## organosilicate glass (SiCOH) with one methyl group to each Si (modelled as Si22C22O33H66), one Kr atom, at one cell's lowest site, centred 2.09 Å from the nearest atom of the undisturbed glass, closest contact Kr to H 2.81 Å, at rest
r2SCAN+rVV10 results
remark: the glass is a bond-switching model
Kr Bader charge: 0.01 e
Δr_max of the host atoms: 0.91 Å
glass strain energy: 0.10 eV

## amorphous GeS2, one Kr atom, at one cell's bottleneck, centred 2.32 Å from the nearest atom of the undisturbed glass, closest contact Kr to S 3.10 Å, at the transition state
r2SCAN+rVV10 results
remark: a learned potential made the glass
Kr Bader charge: 0.00 e
Δr_max of the host atoms: 1.18 Å
glass strain energy: 0.55 eV